DFT results

* AgNCO in Cmcm, -0.8% biaxial strain in the (010) plane: MACE-MPA-0+D3(BJ) (machine-learned potential) (remark: without LO-TO splitting) highest optical phonon frequency at Γ 2040 cm-1